Q: What does DFT-r2SCAN give for orthorhombic Y2NiP [Amm2, orthorhombic]?
A: The unscreened plasma energy of the conduction electrons is 2.82 eV, the lowest of the three principal unscreened plasma energies is 1.94 eV, the lowest plasmon energy is 14.97 eV, the total solar absorptance of an opaque surface is 53 %, the luminous transmittance of a 10 nm thick film is 28 % and the spectral extent of optical hyperbolicity is 0.00 eV.